{"compound": "SnCdTe2", "space_group": "R-3m", "method": "PBEsol", "density of states within about 0.2 eV of the Fermi energy [states/eV per atom]": 0.274, "mean Fermi speed [10⁵ m/s]": 6.374}
{"compound": "InGaS2", "space_group": "P-6m2", "method": "r2SCAN", "electron effective mass m* [m0]": 0.18}
{"compound": "NiAs-type titanium(II) telluride", "space_group": "P6_3/mmc", "method": "PBE", "density of states within about 0.2 eV of the Fermi energy [states/eV per atom]": 0.668, "mean Fermi speed [10⁵ m/s]": 2.442}
{"compound": "Li2TaOsO6", "space_group": "R3", "method": "PBEsol", "volume per atom [Å³ per atom]": 10.3}